Calculated properties

C2 Ta1 Ti1 (R-3m, no. 166) ([1-100] axis strained uniaxially by +0.8%) was studied in PBEsol, where its V/N equals 10.5 Å³/atom. LiCuIBr (P3m1) was studied in PBEsol, where its electron effective mass equals 0.22 m_e.